r²SCAN+rVV10 predicts that KTlAgBr5 [C2/c] has a shortest Ag–Br bond length of 2.59 Å, a shortest Tl–Br bond length of 2.60 Å and a shortest K–Br bond length of 3.22 Å.

r²SCAN+U predicts that Fr3WF8 [I-42m] has a shortest W–F bond length of 2.00 Å and a shortest Fr–F bond length of 3.01 Å.

r²SCAN+rVV10 gives Rb2BeGeSe4 [Fddd] a shortest Be–Se bond length of 2.27 Å, a shortest Ge–Se bond length of 2.34 Å and a shortest Rb–Se bond length of 3.58 Å.

r²SCAN+rVV10 predicts that C3H5NO2SZn [P212121] has a shortest N–H bond length of 1.02 Å, a shortest H–C bond length of 1.09 Å, a shortest C–O bond length of 1.24 Å, a shortest C–S bond length of 1.83 Å and a shortest Zn–O bond length of 1.99 Å.

r2SCAN predicts that RuRhInSn [Pmmm] has a shortest Rh–In bond length of 2.77 Å and a shortest Ru–Sn bond length of 2.77 Å.

r2SCAN gives HfTaAl2 [P4/mmm] an Al–Al nearest-neighbor distance of 2.91 Å and a shortest Hf–Ta bond length of 2.91 Å.

r2SCAN gives Y2Ni2Si3 [Cmcm] a Si–Si nearest-neighbor distance of 2.37 Å, a shortest Ni–Si bond length of 2.39 Å, a shortest Y–Ni bond length of 2.83 Å and a shortest Y–Si bond length of 2.87 Å.

r²SCAN+rVV10 predicts that C12H19N3O3 [P21] has a shortest H–N bond length of 1.01 Å, a shortest C–H bond length of 1.08 Å, a shortest C–O bond length of 1.24 Å and a C–C nearest-neighbor distance of 1.39 Å.

r2SCAN gives NdFr3Sb2O6 [P-3m1] a shortest Sb–O bond length of 1.95 Å, a shortest Nd–O bond length of 2.40 Å and a shortest Fr–O bond length of 3.21 Å.

r2SCAN predicts that BeBaAsH [P4/nmm] has a shortest Be–As bond length of 2.38 Å and a shortest Ba–H bond length of 2.60 Å.

r2SCAN predicts that AuYO3 [P21/m] has a shortest Au–O bond length of 1.99 Å and a shortest Y–O bond length of 2.31 Å.

r2SCAN predicts that Ru2RhO6 [P321] has a shortest Ru–O bond length of 1.94 Å and a shortest Rh–O bond length of 1.97 Å.